DFT results

[r2SCAN] Mg3CrN4 in Pmn2_1: energy difference ΔE (non-polar reference minus polar structure) = 191 meV atom⁻¹
[r2SCAN] BaGaSnH in P3m1: energy difference ΔE (non-polar reference minus polar structure) = 120 meV atom⁻¹
[r2SCAN] RhAsO4 in I4_1md: energy difference ΔE (non-polar reference minus polar structure) = 433 meV atom⁻¹
[r²SCAN+rVV10] Ag2SnSeS2 in Cmc2_1: energy difference ΔE (non-polar reference minus polar structure) = 88.0 meV atom⁻¹
[r2SCAN] CoSi3P3 in P2_1: energy difference ΔE (non-polar reference minus polar structure) = 412 meV atom⁻¹
[r²SCAN+rVV10] Ag2GeTe2S in Cmc2_1: energy difference ΔE (non-polar reference minus polar structure) = 51.9 meV atom⁻¹
[r2SCAN] AgHgAsS3 in Cc: energy difference ΔE (non-polar reference minus polar structure) = 131 meV atom⁻¹
[r²SCAN+rVV10] WMo2Te4Se2 in P3m1: energy difference ΔE (non-polar reference minus polar structure) = 70.1 meV atom⁻¹
[r2SCAN] MgNb4O10 in P1: energy difference ΔE (non-polar reference minus polar structure) = 105 meV atom⁻¹
[r²SCAN+rVV10] wurtzite-stannite Ag2HgSnS4: energy difference ΔE (non-polar reference minus polar structure) = 119 meV atom⁻¹
[r2SCAN] AgGaO2 in Pna2_1: energy difference ΔE (non-polar reference minus polar structure) = 102 meV atom⁻¹
[r2SCAN] Ag2GeO3 in Cmc2_1: energy difference ΔE (non-polar reference minus polar structure) = 87.2 meV atom⁻¹
[r²SCAN+rVV10] 3R-WSe2 in R3m: energy difference ΔE (non-polar reference minus polar structure) = 272 meV atom⁻¹
[r2SCAN] KNO2 in Cm: energy difference ΔE (non-polar reference minus polar structure) = 1232 meV atom⁻¹
[r²SCAN+rVV10] Mo3Te4Se2 in P3m1: energy difference ΔE (non-polar reference minus polar structure) = 68.4 meV atom⁻¹
[r²SCAN+rVV10] TeSe2 in P1: energy difference ΔE (non-polar reference minus polar structure) = 68.2 meV atom⁻¹
[r2SCAN] GeIrSe in P2_1: energy difference ΔE (non-polar reference minus polar structure) = 322 meV atom⁻¹
[r²SCAN+rVV10] Ge2O3(SO4) in Pmn21: energy difference ΔE (non-polar reference minus polar structure) = 664 meV atom⁻¹
[r2SCAN] TlIO3 in R3m: energy difference ΔE (non-polar reference minus polar structure) = 286 meV atom⁻¹
[r2SCAN] CaBiO3 in R3: energy difference ΔE (non-polar reference minus polar structure) = 76.4 meV atom⁻¹
[r2SCAN] IrPS in Pca2_1: energy difference ΔE (non-polar reference minus polar structure) = 571 meV atom⁻¹
[r2SCAN] beta-LiAsSe2: energy difference ΔE (non-polar reference minus polar structure) = 118 meV atom⁻¹
[r²SCAN+rVV10] wurtz-stannite AgCd2GaSe4 in Pmn2_1: energy difference ΔE (non-polar reference minus polar structure) = 143 meV atom⁻¹
[r2SCAN] RuAsSe in P2_1: energy difference ΔE (non-polar reference minus polar structure) = 414 meV atom⁻¹